DFT results

Compound  System  Functional  Remark  Δ(2γ_int) per solute atom in the Rice-Wang model, solute on the NiSi2 fracture surface (negative = embrittling) [eV]  Change in ideal work of separation per unit area on solute segregation, solute remaining on the NiSi2 surface [J m-2]
C substituting for Si at the coincidence interface of Si-terminated NiSi2(111) with Ti-terminated TiN(111)  Γ = 1/0.88 atoms/nm², 7:12 interface supercell, twisted by 10.9°, TiN lattice strained -2.8% and -2.8%  r2SCAN  this method missed its lab check; an idealized interface, with no sites tried inside the TiN; the conductor would break within itself first  1.92  0.35